{"compound": "Ti4Ni7Ge6", "space_group": "Im-3m", "method": "PET-OMat-S (machine-learned potential)", "minimum optical phonon frequency ω_min at the Γ point (imaginary modes negative) [cm⁻¹]": 29.11}
{"compound": "Se (selenium)", "space_group": "P3121", "system": "shear strain of +3.6% between the [0001] and [11-20] directions", "method": "MACE-MPA-0+D3(BJ) (machine-learned potential)", "remark": "doubtful: it relaxed to a cell whose proportions differ from the given one's by over 8%", "minimum optical phonon frequency ω_min at the Γ point (imaginary modes negative) [cm⁻¹]": 82.52}
{"compound": "InSbSe2Te", "system": "nanosheet", "method": "PET-OMat-S+D3(BJ) (machine-learned potential)", "minimum optical phonon frequency ω_min at the Γ point (imaginary modes negative) [cm⁻¹]": 28.72}
{"compound": "NbMoS3Se", "space_group": "P3m1", "method": "GFN1-xTB (tight binding)", "remark": "doubtful: it relaxed to a cell whose proportions differ from the given one's by over 8%", "minimum optical phonon frequency ω_min at the Γ point (imaginary modes negative) [cm⁻¹]": 11.03}
{"compound": "wurtzite boron phosphide", "system": "P = 2.5 GPa", "method": "r²SCAN", "minimum optical phonon frequency ω_min at the Γ point (imaginary modes negative) [cm⁻¹]": 223.5, "mean clamped-ion dielectric constant": 8.673, "experiment": "BP (zinc-blende, F-43m) at ambient pressure: electronic permittivity = 8.2"}
{"compound": "1T-palladium ditelluride", "system": "(0001) plane strained biaxially by -2%", "method": "PBE", "minimum optical phonon frequency ω_min at the Γ point (imaginary modes negative) [cm⁻¹]": 70.48}
{"compound": "HfZr2NbO8", "space_group": "Pmm2", "method": "CHGNet 0.3.0 (machine-learned potential)", "minimum optical phonon frequency ω_min at the Γ point (imaginary modes negative) [cm⁻¹]": -76.56}
{"compound": "Ga5AlAs6", "space_group": "R3", "method": "GFN1-xTB (tight binding)", "minimum optical phonon frequency ω_min at the Γ point (imaginary modes negative) [cm⁻¹]": 45.91}